GaSnGe2 [I-42d] / r2SCAN meta-GGA / reflectance at 450 nm: 31 % / reflectance at 550 nm: 28 % / reflectance at 633 nm: 29 % / reflectance at 650 nm: 29 %
Ca2LaIr2 [Immm, orthorhombic] / r2SCAN meta-GGA / reflectance at 450 nm: 48 % / reflectance at 550 nm: 52 % / reflectance at 633 nm: 49 % / reflectance at 650 nm: 49 %